Simulation summary

When Cs2AlH5 (P4/mmm, no. 123) is calculated with mBEEF, the E_form is -0.30 eV per atom.
When Sc2PSe (Pmmn) (+0.75% biaxial strain in the (001) plane) is calculated with r2SCAN, the atomic volume is 19.8 Å³/atom.